Computed values

Q: What does r2SCAN+rVV10 give for Ba<sub>3</sub>Bi<sub>2</sub> (No. 62)?
A: The net magnetic moment μ is 0.00 Bohr magnetons per atom.

Task: estimate the r2SCAN+rVV10 result for BeHfTe (No. 63).
Answer: net magnetic moment μ 0.00 Bohr magnetons per atom